Calculated properties

Al1 As2 Cs6 Li5 Se2 Te2 (space group Pma2, No. 28) by r²SCAN+rVV10 -> volume 30.2 Å³/atom